{"formula": "FeCoNi6", "sg": "P4/mmm", "xc": "HSE06", "formation energy per atom [eV/atom]": -0.2}
{"formula": "MnRhBi3", "sg": "Cmmm", "xc": "MACE-MPA-0 (machine-learned potential)", "formation energy per atom [eV/atom]": -0.1}
{"formula": "Cu2PdAuSn2", "sg": "P4/nmm", "xc": "rMS-RPBEl", "remark": "doubtful: it includes the strain energy of another functional's geometry", "formation energy per atom [eV/atom]": -0.2}
{"formula": "CuAgAl2Te4", "sg": "Aem2", "xc": "LDA", "formation energy per atom [eV/atom]": -0.2}